Q: What does PBE+D3(BJ) give for V_W^{0} (site 1 of 2) in W2Mo2S5Se3 (space group #156) (36-atom host supercell) (remark: doubtful: the moment doesn't fit the electron count, so bands are partly filled on this k-mesh)?
A: The net spin moment of the cell is 0.690 μB and the largest spin moment on one atom is 0.079 μB.

Q: What does PBEsol give for V_As^{0} in Al3P2As (space group #156) (24-atom host supercell) (remark: doubtful: the moment doesn't fit the electron count, so bands are partly filled on this k-mesh)?
A: The net spin moment of the cell is 0.778 μB and the largest spin moment on one atom is 0.173 μB.

Q: What does PBEsol give for W_Nb in MnNbO4 (space group #65) (1-in-6 replacement) (remark: doubtful)?
A: The net spin moment of the cell is 0.183 μB and the largest spin moment on one atom is 3.300 μB.

Task: estimate the PBE result for S substituting for Cl in orthorhombic CaCl2 (space group Pnnm) (6.25% S).
Answer: net spin moment of the cell 1 μB and largest spin moment on one atom 0.900 μB

Q: What does PBE give for N_O (site 6 of 10) in Ta3VO10 (space group #6) (x_N = 5%)?
A: The net spin moment of the cell is 1.001 μB and the largest spin moment on one atom is 0.524 μB.

Task: estimate the LDA result for Sb_Se (site 1 of 3) in HfSnSSe3 (space group #156) (1-in-12 replacement) (remark: doubtful: the moment doesn't fit the electron count, so bands are partly filled on this k-mesh).
Answer: net spin moment of the cell 0.666 μB and largest spin moment on one atom 0.105 μB

Task: estimate the PBEsol result for N_O (site 1 of 4) in BaSrTi2O6 (space group #38) (1-in-18 replacement).
Answer: net spin moment of the cell 1 μB and largest spin moment on one atom 0.458 μB

Task: estimate the PBE+D3(BJ) result for a neutral H interstitial in Si2CO6 (space group C2) (36-atom cell).
Answer: net spin moment of the cell 1 μB and largest spin moment on one atom 0.414 μB

Task: estimate the PBEsol result for In substituting for Mg (site 2 of 2) in CdMg2ZnTe4 (space group Cm) (12.5% In) (remark: doubtful).
Answer: net spin moment of the cell 0.180 μB and largest spin moment on one atom 0.041 μB

Task: estimate the vdW-DF result for H_i^{0} in GaAl2PAs2 (space group #6) (24-atom host supercell) (remark: doubtful).
Answer: net spin moment of the cell 0.257 μB and largest spin moment on one atom 0.057 μB

Q: What does PBE give for V_Mg^{0} in B4 MgO (36-atom host supercell)?
A: The net spin moment of the cell is 2 μB and the largest spin moment on one atom is 0.414 μB.

Task: estimate the WC result for Ga substituting for Mg (next to 1 Se and 3 Te) in CdMg3SeTe3 (space group Pmm2) (1 in 12) (remark: doubtful).
Answer: net spin moment of the cell 0.500 μB and largest spin moment on one atom 0.127 μB